DFT results

At the HSE06 level, the carbon interstitial (C_i) in the vicinity of the SiO$_2$–4H-SiC(1$\bar{1}$00) interface (0.2 Å into the 4H-SiC from interface 1, bonded to 1 C + 1 O at charge +2, bonded to 1 C + 1 O + 1 Si at charge -4) (remark: one site in one model; its depth differs with its charge) shows a net spin moment (charge state +1) of 1 μB, a length of the C atom's shortest bond, to O (charge state +1) of 1.173 Å, an intrinsic atomic orbital (IAO) charge of the C atom (charge state +1) of 0.26 e and a largest Hirshfeld spin of one atom, on O (charge state +1) of 0.31 μB.